| compound | space group | system | functional | result | measured |
|---|---|---|---|---|---|
| Ba5GeN2 | P21/m, monoclinic | - | r2SCAN | density 4.60 g/cm³; energy above competing phases 31 meV/atom; cohesive energy 3.56 eV/atom; states at Fermi level 0.32 per eV per atom | - |
| HfZrMn4 | R3m | - | r2SCAN | density 8.41 g/cm³; energy above competing phases 41 meV/atom; cohesive energy 4.30 eV/atom; states at Fermi level 0.76 per eV per atom | - |
| BaSrBi2OSe4 | P21/m, monoclinic | - | r2SCAN | density 6.32 g/cm³; cohesive energy 3.86 eV/atom | - |
| Y2BiO5 | Immm | - | r2SCAN+rVV10 | density 6.53 g/cm³; energy above competing phases 217 meV/atom; cohesive energy 5.90 eV/atom; states at Fermi level 0.10 per eV per atom | - |
| SnSiO4 | P2 | - | r2SCAN+rVV10 | density 4.64 g/cm³; energy above competing phases 93 meV/atom; cohesive energy 5.69 eV/atom | - |
| Zn2In2Se5 | P3m1, trigonal | - | r2SCAN+rVV10 | density 5.61 g/cm³; cohesive energy 3.16 eV/atom | - |
| ScIn3Se6 | I41/amd, tetragonal | - | r2SCAN+rVV10 | density 5.36 g/cm³; energy above competing phases 24 meV/atom; cohesive energy 3.81 eV/atom | - |
| Na4YTi3Se8 | R-3m, rhombohedral | - | r2SCAN | density 4.38 g/cm³; energy above competing phases 28 meV/atom; cohesive energy 4.19 eV/atom | - |
| Ir2OS3 | Pnma, orthorhombic | - | r2SCAN+rVV10 | density 9.12 g/cm³; energy above competing phases 83 meV/atom; cohesive energy 5.12 eV/atom | - |
| LiAlH4 | P2/m | no spin | r2SCAN+rVV10 | density 1.10 g/cm³; cohesive energy 2.65 eV/atom | LiAlH4 (P21/c): cohesive energy 1472.7 kJ/mol (standard enthalpy of atomisation at 298 K); LiAlH4 (phase not stated): density 0.917 g/cm³ (298 K, monoclinic) |
| Hf3Mn2GaN | Imma | - | r2SCAN | density 11.29 g/cm³; cohesive energy 5.57 eV/atom; states at Fermi level 0.486 per eV per atom | - |
| indium sesquiselenide (In2Se3) | Cc, monoclinic | NSP calculation | r2SCAN+rVV10 | density 5.33 g/cm³; cohesive energy 3.34 eV/atom | In2Se3 (orthorhombic): density 5.67 g/cm³; In2Se3 (phase not stated): cohesive energy 3.05 eV per atom (heats of formation) |
| Zr3Mo2Co2Si2 | P4/nmm, tetragonal | - | r2SCAN | density 7.32 g/cm³; energy above competing phases 112 meV/atom; cohesive energy 5.72 eV/atom; states at Fermi level 0.62 per eV per atom | - |
| wurtzite indium monoantimonide | P63mc, hexagonal | - | r2SCAN+rVV10 | density 5.67 g/cm³; cohesive energy 2.91 eV/atom | InSb (F-43m): cohesive energy 128.5 kcal/mol; InSb (zincblende, F-43m): density 5.8 g/cm³ (300 K) |
| B1 manganous oxide | - | - | r2SCAN | density 5.48 g/cm³; energy above competing phases 37 meV/atom; cohesive energy 4.91 eV/atom | density 5.37 g/cm³ (cubic, 298 K), cohesive energy 4.75 eV per atom (rock-salt) |
| CaMg3Nb5 | P4/nmm, tetragonal | - | r2SCAN | density 4.96 g/cm³; energy above competing phases 50 meV/atom; cohesive energy 4.37 eV/atom; states at Fermi level 0.98 per eV per atom | - |
| Hf2TiO5 | P-1 | - | r2SCAN+U | density 8.41 g/cm³; energy above competing phases 113 meV/atom | - |
| Zn3Al2Si3P8 | I-43m, cubic | - | LAK | density 3.03 g/cm³; energy above competing phases 60 meV/atom | - |
| Be2GeON2 | Cmc21 | - | r2SCAN | density 4.31 g/cm³; energy above competing phases 58 meV/atom; cohesive energy 5.43 eV/atom | - |
| V3Mn3Ga2 | Pn-3m, cubic | - | r2SCAN | density 6.91 g/cm³; energy above competing phases 5 meV/atom; cohesive energy 3.97 eV/atom; states at Fermi level 0.45 per eV per atom | - |
| Mn3Os3Ga2 | P-4m2 | - | r2SCAN | density 13.38 g/cm³; cohesive energy 5.07 eV/atom; states at Fermi level 0.51 per eV per atom | - |
| WNF | P21/c, monoclinic | NSP calculation | r2SCAN | density 9.71 g/cm³; cohesive energy 5.86 eV/atom; states at Fermi level 0.271 per eV per atom | - |
| MnCo2B4 | Immm, orthorhombic | - | r2SCAN | density 6.68 g/cm³; energy above competing phases 31 meV/atom; cohesive energy 5.60 eV/atom; states at Fermi level 0.30 per eV per atom | - |
| Ba3NiTe4 | Pmmn | - | r2SCAN | density 5.43 g/cm³; energy above competing phases 40 meV/atom; cohesive energy 4.08 eV/atom; states at Fermi level 0.12 per eV per atom | - |